{"compound": "Y3BiTe2", "space_group": "C2/m", "system": "Sc substituting for Y (site 2 of 2), 1 in 15", "method": "DFT (r2SCAN)", "DOS near EF (about ±0.4 eV) [states/eV per atom]": 0.473}
{"compound": "Pb2Se5", "space_group": "P1, no. 1", "system": "neutral Pb(i) defect, 35 atoms/cell", "method": "DFT (PBEsol)", "DOS near EF (about ±0.4 eV) [states/eV per atom]": 0.163}
{"compound": "Mo2AlC", "space_group": "R3m, no. 160", "method": "rev-vdW-DF2", "DOS near EF (about ±0.4 eV) [states/eV per atom]": 0.593}
{"compound": "Sc2TeSe", "space_group": "R-3m", "system": "neutral Te interstitial, 28-atom cell", "method": "DFT (PBEsol)", "DOS near EF (about ±0.4 eV) [states/eV per atom]": 0.598}
{"compound": "Nb3Ru", "space_group": "Fm-3m, no. 225", "system": "Hf(Nb) defect (next to 8 Nb), sublattice concentration 1/24", "method": "rev-vdW-DF2", "remark": "doubtful: the k-mesh, or the interpolation on it, may be too coarse", "DOS near EF (about ±0.4 eV) [states/eV per atom]": 0.638}
{"compound": "MoSi2-type Au2Al", "space_group": "I4/mmm, no. 139", "system": "Sn(Al) defect, sublattice concentration 1/16", "method": "DFT (r2SCAN)", "DOS near EF (about ±0.4 eV) [states/eV per atom]": 0.226}
{"compound": "Ca3LaSn12", "space_group": "P4/mmm", "system": "neutral Sn-on-Ca antisite (site 2 of 2), 32-atom cell", "method": "AM05", "DOS near EF (about ±0.4 eV) [states/eV per atom]": 0.473}
{"compound": "Heusler MnCo2Si", "space_group": "Fm-3m", "method": "OFR2", "DOS near EF (about ±0.4 eV) [states/eV per atom]": 0.317, "maximum atom-resolved spin moment [μB]": 3.022, "experimental value": "ordered moment 3.6 μB (L21, for Mn)"}
{"compound": "Mg6InSn", "space_group": "P4/mmm, no. 123", "system": "Tl(In) defect, sublattice concentration 1/8", "method": "DFT (LDA)", "remark": "doubtful", "DOS near EF (about ±0.4 eV) [states/eV per atom]": 0.392}
{"compound": "Ni2AuIn2", "space_group": "P3m1, no. 156", "system": "Cu(Ni) defect (next to 6 Au, 2 In and 3 Ni), sublattice concentration 1/12", "method": "HSEsol", "DOS near EF (about ±0.4 eV) [states/eV per atom]": 0.365}
{"compound": "Ti3TaRu4", "space_group": "P4/mmm", "method": "DFT (r2SCAN)", "DOS near EF (about ±0.4 eV) [states/eV per atom]": 0.565}
{"compound": "2Ha-tantalum diselenide", "system": "Zr(Ta) defect, 7.14% Zr-doped", "method": "r2SCAN+D3(BJ)", "remark": "doubtful: the cells may differ in a second way, such as a distortion that only some of them made, so their differences needn't come from the stated change", "DOS near EF (about ±0.4 eV) [states/eV per atom]": 0.552}
{"compound": "Pd7Cu4In", "space_group": "P-1, no. 2", "method": "DFT (PBEsol)", "remark": "doubtful: the average over energy may be far from the value at the Fermi level itself, and can even change the other way", "DOS near EF (about ±0.4 eV) [states/eV per atom]": 0.632}
{"compound": "TiAgZn6", "space_group": "P4/mmm, no. 123", "system": "Al(Zn) defect (next to 2 Ag, 2 Ti and 8 Zn), sublattice concentration 1/24", "method": "hybrid DFT (HSE06)", "DOS near EF (about ±0.4 eV) [states/eV per atom]": 0.273}
{"compound": "VPt12Zn3", "space_group": "P4/mmm, no. 123", "method": "WC", "DOS near EF (about ±0.4 eV) [states/eV per atom]": 0.771}
{"compound": "La8Ir3PdAu4", "space_group": "R-3m, no. 166", "system": "neutral v(La) defect (next to 3 Au, 2 Ir and 1 Pd), 32 atoms/cell", "method": "vdW-DF-C09", "DOS near EF (about ±0.4 eV) [states/eV per atom]": 0.618}